crystal & symmetry & method & volume per atom [A^3/atom] \\
\hline
Mn$_4$NiP & Pccm & PBE & 11.5 \\